Calculated properties

crystal, space group, system, functional, remark, result, experiment
Al2CoIr, Fm-3m, -, HSE06, -, energy of formation -0.83 eV per atom, -
B4PAs2Sb, Pmm2, -, r2SCAN, -, volume 14.2 Å³ per atom, -
nickel monosilicide, P4/nmm, using the PdSi cell parameters, LDA, -, theoretical band gap 0.00 eV, "unstrained NiSi (Pnma): band gap = 0 eV (metallic, no gap)"
NaAlS2, I-42d, on the lattice of AgAlS2, DD-PBE0, -, theoretical band gap 5.80 eV, -
FeNb3, Fm-3m, using the Nb3Ru cell parameters, HISS, -, theoretical band gap 0.00 eV, -
ScY3Ga2N6, P3m1, -, PBEsol, doubtful, hole mass (harmonic mean over directions) 2.511 m_e, -
PdCu4La, F-43m, -, HISS, -, density of states within about 0.2 eV of the Fermi level 0.512 states/eV per atom, -
RuSeF, P3m1, using the RuSF cell parameters, r2SCAN+rVV10, -, mean distance to the nearest neighbour 2.302 Å; mean distance from the Se site to its 3 nearest neighbours 2.358 Å, -